{"compound": "C28H12F4N4O2S2", "space_group": "No. 2", "method": "r2SCAN+D3(BJ)", "remark": "doubtful", "CBM effective mass [m_0]": 1.86}